{"formula": "HfZrTiN3", "sg": "Imm2", "xc": "PBEsol", "lattice constant a [Å]": 3.134, "lattice constant b [Å]": 4.439, "lattice constant c [Å]": 9.403, "density [g/cm³]": 9.129, "mean distance to the nearest neighbour [Å]": 2.187, "shortest distance from Zr to its first shell of neighbours [Å]": 2.220}
{"formula": "ordered InP₀.₂₅As₀.₇₅", "sg": "I4̄2m, No. 121", "xc": "PBE", "lattice constant a [Å]": 6.131, "lattice constant c [Å]": 12.26, "density [g/cm³]": 5.153, "mean distance to the nearest neighbour [Å]": 2.627}
{"formula": "SnMg₁₄Sb", "sg": "Amm2, No. 38", "xc": "PBEsol", "lattice constant a [Å]": 10.08, "lattice constant b [Å]": 6.797, "lattice constant c [Å]": 10.63, "density [g/cm³]": 2.649, "mean distance to the nearest neighbour [Å]": 3.113, "shortest distance from Sn to its first shell of neighbours [Å]": 3.127}
{"formula": "FeLiCs₄Br₈", "sg": "P4/mmm, No. 123", "xc": "PBEsol", "lattice constant a [Å]": 7.972, "lattice constant c [Å]": 9.383, "density [g/cm³]": 3.436, "mean distance to the nearest neighbour [Å]": 2.777, "shortest distance from Fe to its first shell of neighbours [Å]": 2.342, "longest distance from Fe to its first shell of neighbours [Å]": 2.342}